First-principles data

Task: estimate the r2SCAN meta-GGA result for Y2Pt4CuSi3 in P-4m2.
Answer: average atomic basin volume of yttrium from Bader analysis 14.8 Å³, average atomic basin volume of platinum from Bader analysis 23.7 Å³, average atomic basin volume of copper from Bader analysis 12.3 Å³ and average atomic basin volume of silicon from Bader analysis 11.7 Å³